Simulation summary

| formula | space group | system | functional | volume [Å^3/atom] |
|---|---|---|---|---|
| Mo₃Ni₅ | Pmm2 | - | hybrid DFT (HSE06) | 12.3 |
| Y₃Co₂In₄ | P-6 | - | DFT (r2SCAN) | 21.4 |
| Cu6InSn | P-6m2 | +0.75% biaxial strain in the (0001) plane | DFT-PBEsol | 13.9 |
| In₇N₃Sb₂As₂ | P1 | at 0.5 GPa | DFT-PBEsol | 22.8 |
| Sn2S3Se | P-1 | - | HSE06+D3 | 24.6 |
| Gd₂Fe₂O₃Se₂ | I4/mmm | - | DFT-PBEsol | 15.3 |
| Hg2TlAlCl4 | Cm | - | DFT (r2SCAN) | 32.5 |
| HfRh2Cu | P4/mmm | - | DFT (r2SCAN) | 14.5 |